DFT results

## PtNi₇Si₈ (space group Cm, #8)
DFT (r2SCAN) results
density of states within about 0.4 eV of the Fermi level: 0.273 states/eV per atom

## 1T-vanadium ditelluride (space group P3̄m1, #164), ferromagnetically ordered
rev-vdW-DF2 results
density of states within about 0.4 eV of the Fermi level: 0.856 states/eV per atom
spin polarisation near the Fermi level: 21.65 %
largest spin moment on one atom: 0.787 μB

## ordered Sn₀.₅Ge₀.₁₈₇₅Si₀.₃₁₂₅ (space group Pm, #6)
SG4 results
density of states within about 0.4 eV of the Fermi level: 0.133 states/eV per atom

## Pt₂Zn₄GaSi (space group P6̄2m, #189)
DFT (PBEsol) results
density of states within about 0.4 eV of the Fermi level: 0.158 states/eV per atom
energy relative to the P-6m2 order: -16.83 meV/atom

## Mn₅Co₆Cd (space group Cmmm, #65)
DFT (r2SCAN) results
density of states within about 0.4 eV of the Fermi level: 0.871 states/eV per atom
spin polarisation near the Fermi level: 19.90 %
largest spin moment on one atom: 3.296 μB

## MnZn₄Sn (space group R3m, #160)
BEEF-vdW results
density of states within about 0.4 eV of the Fermi level: 0.559 states/eV per atom
largest spin moment on one atom: 3.578 μB

## C₁₂H₈N₂Te₄ (space group P1̄, #2), biaxially strained by +1% in the (001) plane
MS0 results
density of states within about 0.4 eV of the Fermi level: 0.080 states/eV per atom

## Pd3TaTeSe7 (space group Pm), -2.4% uniaxial strain along [001]
DFT (LDA) results
density of states within about 0.4 eV of the Fermi level: 0.446 states/eV per atom

## YRu₄Si₆ (space group I4̄2m, #121)
TM results
density of states within about 0.4 eV of the Fermi level: 0.376 states/eV per atom

## Hf₂MoTiO₈ (space group C222, #21)
optPBE-vdW results
density of states within about 0.4 eV of the Fermi level: 0.290 states/eV per atom
spin polarisation near the Fermi level: 76.17 %
largest spin moment on one atom: 1.410 μB

## Ti₃Ni₄Ge₂Si₂ (space group Immm, #71), biaxially strained by -2% in the (001) plane
DFT (PBEsol) results
density of states within about 0.4 eV of the Fermi level: 0.559 states/eV per atom
energy relative to the unstrained cell: 13.99 meV/atom
mean in-plane stress, positive in tension: -8.091 GPa

## TiNbSnS₆ (space group P3̄1c, #163), constrained to the HfNbSnS₆ lattice
rev-vdW-DF2 results
remark: doubtful: the average over energy may be far from the value at the Fermi level itself, and can even change the other way
density of states within about 0.4 eV of the Fermi level: 0.277 states/eV per atom

## Ba₃MnSb₂O₆ (space group P3̄m1, #164), P = 9 GPa
DFT (r2SCAN) results
density of states within about 0.4 eV of the Fermi level: 0.154 states/eV per atom
spin polarisation near the Fermi level: 31.35 %
largest spin moment on one atom: 4.251 μB

## Pt₃O₈ (space group R3̄, #148), biaxially strained by -1% in the (0001) plane
DFT (r2SCAN) results
density of states within about 0.4 eV of the Fermi level: 0.593 states/eV per atom
energy relative to the unstrained cell: 2.181 meV/atom
mean in-plane stress, positive in tension: -3.013 GPa

## SrCaPdNiAs₄ (space group P1, #1)
DFT (r2SCAN) results
density of states within about 0.4 eV of the Fermi level: 0.366 states/eV per atom

## CaPdAgSn₂ (space group F222, #22), F222 configuration
DFT (PBEsol) results
density of states within about 0.4 eV of the Fermi level: 0.447 states/eV per atom
energy relative to the I-4m2 order: -9.089 meV/atom

## C₆H₁₄AgN₄O₁₂ (space group P1̄, #2), biaxially strained by +2% in the (001) plane
DFT (r2SCAN) results
remark: doubtful: the average over energy may be far from the value at the Fermi level itself, and can even change the other way
density of states within about 0.4 eV of the Fermi level: 0.086 states/eV per atom

## V₃AlN₂ (space group P6₃/mmc, #194)
DFT (LDA) results
density of states within about 0.4 eV of the Fermi level: 0.866 states/eV per atom

## Ru3CuPtNi7 (space group Pmmm)
DFT (PBEsol) results
density of states within about 0.4 eV of the Fermi level: 1.691 states/eV per atom
shear modulus (Hill average): 102.0 GPa
Young's modulus (Hill average): 270.2 GPa
Poisson's ratio (Hill average): 0.325
longitudinal speed of sound in a polycrystal: 5.837 km/s
transverse speed of sound in a polycrystal: 2.971 km/s

## TiTa₂VS₈ (space group P2/m, #10)
BEEF-vdW results
density of states within about 0.4 eV of the Fermi level: 0.504 states/eV per atom
spin polarisation near the Fermi level: 28.65 %
largest spin moment on one atom: 1.446 μB

## Pd₆AuCu₂Sn₃ (space group Pmmm, #47), -2.25% biaxial strain in (010), no Poisson relaxation
HSEsol+SOC results
density of states within about 0.4 eV of the Fermi level: 0.346 states/eV per atom

## Ba₃Sr₃Pb₂SbGe₃ (space group C2, #5), +2% biaxial strain in (010), no Poisson relaxation
HSE12s results
density of states within about 0.4 eV of the Fermi level: 0.467 states/eV per atom

## PdPt3Se8 (space group R-3)
optB88-vdW results
density of states within about 0.4 eV of the Fermi level: 0.623 states/eV per atom

## Ag2Cu2O3 (space group I41/amd), at 9 GPa
DFT (r2SCAN) results
remark: doubtful
density of states within about 0.4 eV of the Fermi level: 0.133 states/eV per atom
largest spin moment on one atom: 0.608 μB

## Hf9Ta2NbO3 (space group P-3m1), -1.5% uniaxial strain along [0001]
DFT (PBEsol) results
density of states within about 0.4 eV of the Fermi level: 0.670 states/eV per atom
energy relative to the unstrained cell: 3.332 meV/atom
uniaxial stress, positive in tension: -4.008 GPa

## FeIr₃ (space group Pm3̄m, #221), +1.5% [110] uniaxial strain
OFR2 results
density of states within about 0.4 eV of the Fermi level: 1.029 states/eV per atom
largest spin moment on one atom: 2.681 μB

## NiSbO₂ (space group C222₁, #20), ferromagnetically ordered
DFT (LDA) results
density of states within about 0.4 eV of the Fermi level: 0.328 states/eV per atom
spin polarisation near the Fermi level: -80.30 %
largest spin moment on one atom: 0.864 μB

## TaSn₃S₈ (space group P3̄m1, #164)
DFT (LDA) results
density of states within about 0.4 eV of the Fermi level: 0.189 states/eV per atom

## Zr₃NbGa₂C₂ (space group P6̄m2, #187)
DFT (PBEsol) results
density of states within about 0.4 eV of the Fermi level: 0.380 states/eV per atom
energy relative to the P3m1 order: 0.057 meV/atom

## NbPt₃S₃Se₅ (space group P3m1, #156), uniaxial ε_[0001] = +2.25%, ε⊥ = 0
GFN1-xTB (tight binding) results
remark: doubtful: this method may have relaxed the cell to another structure than the given one
density of states within about 0.4 eV of the Fermi level: 0.850 states/eV per atom
energy relative to the unstrained cell: 5.890 meV/atom
uniaxial stress, positive in tension: 4.382 GPa

## TaAg2Al2Ge (space group I4/mmm)
DFT (r2SCAN) results
density of states within about 0.4 eV of the Fermi level: 0.343 states/eV per atom

## Mo4Mn5CrFe2 (space group C2/m)
SOGGA results
density of states within about 0.4 eV of the Fermi level: 1.234 states/eV per atom